Calculated properties

Calculations on TlHP2O7 (P21/c) with r²SCAN yield a nearest neighbours (H–O) of 0.98 Å, a nearest neighbours (P–O) of 1.50 Å and a nearest neighbours (Tl–O) of 2.19 Å. Calculations on Ca3 In3 Ir2 (Pnma) with r²SCAN yield a nearest neighbours (Ir–In) of 2.65 Å, a nearest neighbours (Ca–Ir) of 3.04 Å and a nearest neighbours (Ca–In) of 3.13 Å. Calculations on Zr2CoIr (Amm2) with r²SCAN yield a nearest neighbours (Zr–Co) of 2.64 Å and a nearest neighbours (Zr–Ir) of 2.70 Å. With r²SCAN, we obtain for Ag1 Cr1 F7 (Pnma) a nearest neighbours (Cr–F) of 1.70 Å and a nearest neighbours (Ag–F) of 2.02 Å. Calculations on Mn8Fe3N8 (C2/m) with r²SCAN yield a nearest neighbours (Fe–N) of 1.95 Å and a nearest neighbours (Mn–N) of 1.99 Å. Calculations on Co1 O4 Sc2 (Fd-3m) with r2SCAN+U yield a nearest neighbours (Co–O) of 2.03 Å and a nearest neighbours (Sc–O) of 2.11 Å. Calculations on Cu2 Pt1 Si1 (Imm2) with r²SCAN yield a nearest neighbours (Cu–Si) of 2.55 Å, a nearest neighbours (Pt–Si) of 2.57 Å and a nearest neighbours (Cu–Cu) of 2.58 Å. Calculations on O6 Pa1 U2 (Immm) with r2SCAN+U yield a nearest neighbours (Pa–O) of 2.31 Å and a nearest neighbours (U–O) of 2.38 Å. Calculations on TiV2Pd9 (P4/mmm) with r²SCAN yield a nearest neighbours (V–Pd) of 2.72 Å, a nearest neighbours (Pd–Pd) of 2.74 Å and a nearest neighbours (Ti–Pd) of 2.74 Å. With r²SCAN, we obtain for Nb6 Pd1 Pt1 (Pm-3) a nearest neighbours (Nb–Nb) of 2.57 Å, a nearest neighbours (Nb–Pd) of 2.89 Å and a nearest neighbours (Nb–Pt) of 2.89 Å. With r2SCAN+U, we obtain for Li7 Mn5 O12 (P-1) a nearest neighbours (Mn–O) of 1.91 Å and a nearest neighbours (Li–O) of 2.00 Å. With r²SCAN, we obtain for Au1 Hf2 Zn1 (P4/mmm) a nearest neighbours (Hf–Au) of 2.93 Å and a nearest neighbours (Hf–Zn) of 2.93 Å. Calculations on C10H24Br6Ga2P2 (P-1) with r2SCAN+rVV10 yield a nearest neighbours (C–H) of 1.09 Å, a nearest neighbours (C–P) of 1.81 Å and a nearest neighbours (Ga–Br) of 2.32 Å. With r²SCAN, we obtain for SrZr5N7 (Cmcm) a nearest neighbours (Zr–N) of 2.02 Å and a nearest neighbours (Sr–N) of 2.51 Å. With r²SCAN, we obtain for Ca1 Cu1 N1 (Cmcm) a nearest neighbours (Cu–N) of 1.88 Å and a nearest neighbours (Ca–N) of 2.41 Å. Calculations on LaAgAl (Imm2) with r²SCAN yield a nearest neighbours (Ag–Al) of 2.75 Å, a nearest neighbours (La–Al) of 3.21 Å and a nearest neighbours (La–Ag) of 3.25 Å.